compound, space group, method, result
RbEuBi, P4/nmm, r²SCAN+rVV10, calculated band gap 0.25 eV
NaTlMn₂I₈, P3̄, r²SCAN+U+rVV10, field gradient Vzz (Na) -0.32 ×10²¹ V/m²; field gradient's asymmetry (Na) 0.00; quadrupole coupling size (Na) 0.795 MHz; highest NQR line (Na) 0.398 MHz; field gradient Vzz (Tl) 1.56 ×10²¹ V/m²; field gradient's asymmetry (Tl) 0.00